Computed values

compound  system  theory  remark  binding energy (positive if bound) relative to a free F atom (charge +1 before and after) [eV]  binding energy (positive if bound) relative to a free F atom (Fermi level at the CBM of amorphous ZrO2) [eV]
an O vacancy with added F near the interface of amorphous ZrO2 on amorphous Al2O3  5.2 Å into the amorphous Al2O3 from interface 1  HISS  one site in one model; a nearby site is lower; a lower state of another sort isn't counted; not checked against measurements  7.46  4.58